Computed values

Crystal & System & Method & Remark & s-electron gain inside the atomic sphere vs. the same atom with no defect \\
\hline
amorphous InGaZnO4 of low density (4.75 g/cm³) & In atom (with a share of the trapped electrons; neighbours O at 2.16, 2.19 and 2.30 Å; nearest metal In at 2.90 Å; 3.25 Å from the defect) at an O vacancy holding one H (charge -1; as H on metal; the missing O was bonded to 2 In and 1 Ga; nearest metals Ga at 1.8 Å, In at 2.2 Å, Zn at 2.7 Å, Ga at 3.0 Å and In at 3.2 Å) & DFT (r2SCAN) & a learned potential made the glass; it may ionize in a larger cell; metals trap two of the electrons, and in HSE06 such forms are almost never as stable as charge +1 & 0.24 \\